Computed values

optB86b-vdW on r2SCAN geometries run on MoP (molybdenum phosphide) [P-6m2], Ta diffusion via vacancies, substitutional on the Mo site, paired with V_Mo (remark: the same calculation in r2SCAN missed its lab check; a structure wasn't relaxed in its final electronic state) finished: Q at fixed vacancy concentration = 4.01 eV
optB86b-vdW on r2SCAN geometries run on RhAl [Pm-3m], Ti migration by the vacancy mechanism, on Rh's site, paired with a vacancy of Rh (remark: the same calculation in r2SCAN missed its lab check; an upper bound) finished: Q at fixed vacancy concentration = 3.29 eV
r2SCAN run on RuSi (ruthenium monosilicide) [Pm-3m], Ir diffusion via vacancies, substitutional on the Ru site, paired with V_Ru (remark: this method missed its lab check; an upper bound) finished: Q at fixed vacancy concentration = 3.90 eV
r2SCAN run on RuTi [Pm-3m], Zr migration by the vacancy mechanism, starting from Zr on Ru's site and a vacancy of Ru, whose lowest pair has Zr moved to Ti's site (remark: this method missed its lab check; a structure wasn't relaxed in its final electronic state; may not be converged with the cell's size; an upper bound) finished: Q at fixed vacancy concentration = 3.81 eV